Simulation summary

Task: estimate the HSE06+D3 result for an atomically thin sheet of Zr₂Se₃Te (space group Cc, #9) (thickness 1 layer).
Answer: calculated Eg 0.78 eV